DFT results

Formula & Symmetry & Case & Functional & MLFF-predicted energy of ordering for MLFF-relaxed structures not relaxed in DFT [meV atom⁻¹] \\
\hline
Ag$_{2}$CuAsS$_{4}$ & #121 & pair: Ag Cu & a learned potential, in random cells that it relaxed and DFT didn't & 2 \\
TcAlGe & #129 & pair: Al Ge & a learned potential, in random cells that it relaxed and DFT didn't & 6 \\
Y$_{9}$Sn$_{4}$Se$_{10}$ & #65 & pair: Se Sn & a learned potential, in random cells that it relaxed and DFT didn't & 238 \\
LiMg$_{6}$B$_{2}$ & #187 & pair: Li Mg & a learned potential, in random cells that it relaxed and DFT didn't & -5 \\